{"compound": "MoWSe₂Te₂", "system": "two-dimensional structure", "method": "r2SCAN", "remark": "doubtful", "electron affinity [eV]": 4.59}
{"compound": "GeAsSe", "system": "two-dimensional structure, ε_biax = +2% in plane", "method": "PBEsol", "electron affinity [eV]": 3.96}
{"compound": "GeSe", "system": "sheet", "method": "AM05", "electron affinity [eV]": 3.35}
{"compound": "VTe₂", "system": "two-dimensional structure", "method": "RPBE", "electron affinity [eV]": 4.67}